Q: What does PBEsol ΔSCF on HSE06 geometries give for an Al atom (bonded to 5 O at 1.82 to 2.05 Å; 2.2 Å from the defect's centre; 2.1 Å into the amorphous Al2O3 from the interface at the Ga face (0001) of GaN) at an O vacancy (charge 0; 1.1 Å into the amorphous Al2O3 from the interface at the Ga face (0001) of GaN) in a stack of Al2O3 on GaN(0001) (remark: atoms' shifts narrowly missed their lab check; one small model of the interface; the glass has partly ordered; the frozen core made Al's shifts 12% off in test molecules)?
A: The Al 2p BE shift (reference: mean peak position inside the amorphous Al2O3, defect absent) is 0.04 eV, the initial-state Al 2p CLS vs. the mean line of the defect-free a-Al2O3 interior is 0.37 eV and the Al 2p CLS, screening part (ref. mean line inside defect-free a-Al2O3) is -0.33 eV.

Task: estimate the PBEsol ΔSCF on HSE06 geometries result for an Al atom (bonded to 3 N at 1.87 to 1.88 Å and 1 S at 2.25 Å; bonded to the added S; 1.7 Å into the Al0.25Ga0.75N from the interface at the N face (000-1) of Al0.25Ga0.75N) at an N dangling bond (backed by three Al) with S in place of the N (charge 0; 0.7 Å into the Al0.25Ga0.75N from the interface at the N face (000-1) of Al0.25Ga0.75N) in a stack of Al2O3 on Al0.25Ga0.75N(0001) (remark: atoms' shifts narrowly missed their lab check; one small model of the interface; the glass has partly ordered; the frozen core made Al's shifts 12% off in test molecules).
Answer: Al 2p binding energy shift referenced to the average in the interior of defect-free Al0.25Ga0.75N 0.09 eV, Al 2p initial-state shift with respect to the average binding energy in the interior of the Al0.25Ga0.75N without the defect 0.10 eV and screening contribution to the Al 2p core-level shift, referenced to the average inside the Al0.25Ga0.75N without the defect -0.01 eV